Computed values

HSE predicts that Pd_Zn in zinc oxide ZnO (charge -1, spin 1/2, about Cs symmetry, nucleus: O with 3 Zn at 1.90 to 1.91 Å, 2.61 Å from the atom with the most spin) has an isotropic ¹⁷O hyperfine coupling a of -2.45 MHz, an axial ¹⁷O hyperfine coupling b (A∥ = a + 2b) of -1.46 MHz, a quadrupole coupling eQVzz/h of ¹⁷O of 3.07 MHz, a field-gradient asymmetry η of 0.04, a net spin on the atom (in its Voronoi cell) of 0.004 electrons and a net p spin on the atom (in its PAW sphere) of 0.005 electrons.